formula	space group	functional	V/N [Å3/atom]
HgZn3SSe3	Cm	Stillinger-Weber (force field)	23.3
double perovskite Sr2LuNbO6	-	DFT (r2SCAN)	13.8